Calculated properties

LDA gives VSnSe4 (C2/m) a net spin moment of 0.11 μB/atom.

LDA predicts that a slab model of the (100) surface of MoO2 (molybdenum(IV) oxide) (about 9 Å thick) (remark: doubtful) has a net spin moment of 0.01 μB/atom.

r2SCAN gives a slab model of the (100) surface of VO2 (vanadium(IV) oxide) (about 9 Å thick, with S for the outermost O) a net spin moment of 0.34 μB/atom.

PBE gives a slab model of the (001) surface of FeSb2 (iron diantimonide) (about 8 Å thick, with Cr for the outermost Fe) a net spin moment of 0.72 μB/atom.